First-principles data

Ge₃NiRhSi (space group Cm, no. 8) | GGA-PBEsol | volume 15.5 Å³/atom
Cd₂Hg₄SSe₅ (space group P1, no. 1) | MACE-MPA-0+D3(BJ) (machine-learned potential) | bulk modulus 45 GPa
ScOCl (space group Pmmn) | LDA | volume 17.3 Å³/atom
Au2CuSn3 (space group Cmcm), (010) surface, 11.2 Å film | HSE | theoretical band gap 0.00 eV
scheelite-type O₄VY, Ti_V center, site fraction 1/4 | r²SCAN | lattice constant a 5.061 Å | lattice constant c 11.16 Å | mean distance from the doped site to its 4 nearest neighbours 1.831 Å | change in volume per atom 0.940 %
SSeSn₄Te₂ (space group Pm, no. 6) | r²SCAN | hole mass (harmonic mean over directions) 0.370 m_e | shear modulus (Hill average) 14.09 GPa | Young's modulus (Hill average) 34.63 GPa | energy of mixing from Sn2STe and Sn2SeTe in the Pmc21 structure 0.563 meV/atom | Poisson's ratio (Hill average) 0.229 | longitudinal speed of sound in a polycrystal 2.655 km/s
CuV₅ (space group Cmmm, no. 65) | r²SCAN+rVV10 | volume 12.9 Å³/atom
Fe₄ScTa (space group F4̄3m, no. 216), Nb_Ta center, site fraction 1/4 | r²SCAN | substitution energy 0.11 eV